AuAl2S3I (space group Cm) was studied in vdW-DF-C09, where its calculated E_g^dir equals 1.421 eV.

Within DFT (LDA), Pb3Hg2S4Se (space group I-4m2) (on the lattice of Cd3Hg2S4Se) is found to have a calculated E_g^dir of 0.334 eV.

Sr3SnSe (space group Pm-3m) was studied in DFT-r2SCAN, where its calculated E_g^dir equals 0.292 eV.

Within evGW0@PBEsol, C20H14N4 (space group P-1) (at 6 GPa) is found to have a calculated E_g^dir of 3.359 eV.